[r2SCAN] WAu (Pm-3m): cell volume per atom = 16.6 A^3/atom
[r2SCAN] K3Na3BiSb (Cm): theoretical band gap E_g = 0.62 eV
[LDA] germanium disulfide (P4_2/nmc): median photon energy of the optical transitions = 5.339 eV
[HISS] L12 titanium trialuminide, Fe_{Ti}, 1-in-8 replacement: density of states N(E) averaged over approximately E_F ± 0.4 eV = 0.365 states/eV per atom, near-E_F spin polarization = -7.11 %, cell spin magnetic moment = 5.688 μ_B, maximum local spin moment = 3.063 μ_B
[r2SCAN] HfSi6C7 (Imm2): electron effective mass = 0.39 mₑ
[PBEsol] Ca2IrPt3Al4 (P-4m2), Vac_{Al}^0 (site 1 of 3), 30-atom host supercell: density of states N(E) averaged over approximately E_F ± 0.4 eV = 0.387 states/eV per atom
[HSE06] YbAu2(1 1 0) slab (I4/mmm), thickness t = 7.8 Å (remark: doubtful: it includes the strain energy of another functional's geometry): γ_surf = 0.56 J/m2
[r²SCAN+D3(BJ)-ATM] Pd5Al6 (C2/m): density of states N(E) averaged over approximately E_F ± 0.4 eV = 0.292 states/eV per atom
[HSE06] Cu2GaAlSe4 (I-42m), Zn_{Al}, 1-in-5 replacement: theoretical largest gap near E_F = 1.359 eV, theoretical energy separation between the highest filled and lowest empty states = 0.000 eV; vs experiment: undoped CuAl0.5Ga0.5Se2 (alloy): band gap = 2.21 eV (single crystal, 10 K, from A exciton series, wavelength-modulated reflectivity)
[LDA] Pb4SSe2Te (P2/m): theoretical energy separation between the highest filled and lowest empty states = 0.083 eV
[HSE06] Ta3NbV(0 1 0) slab (C2/m), thickness t = 4.5 Å: density of states N(E) averaged over approximately E_F ± 0.2 eV = 1.001 states/eV per atom
[PET-OMAD-S (machine-learned potential)] ScHfZn2 (Fm-3m): lowest Γ-point phonon frequency excluding acoustic modes (imaginary reported as negative) = 148.1 cm-1
[r2SCAN] MgMnAu2 (Fm-3m), (110) surface, 6.8 Å film (remark: doubtful): near-E_F spin polarization = -37.13 %
[PBEsol] AgAu3Sn (C2/c): Debye temperature from elastic wave velocities = 156.0 K
[r2SCAN] NiZnAl4(1 1 0) slab (I4_1/amd), thickness t = 6.1 Å: γ_surf = 1.43 J/m2
[r²SCAN+D3(BJ)] GeS2O8 (C2/m) (remark: doubtful): b lattice parameter = 6.845 Å